Calculated properties

| compound | space group | theory | remark | mixing energy relative to Ba3In2P4 and Ba3In2As4 in the C2/c structure [meV per atom] |
|---|---|---|---|---|
| Ba3In2As2P2 | C2 | HSE06 | doubtful: it includes the strain energy of another functional's geometry | 3.989 |